Within DFT (PBEsol), ZnAu2Ga (P63/mmc) is found to have an average DOS within approximately ±0.2 eV of the Fermi level of 0.195 states/eV per atom.
Within optB88-vdW, In5AsSb4 (R3m) is found to have an average DOS within approximately ±0.2 eV of the Fermi level of 0.055 states/eV per atom.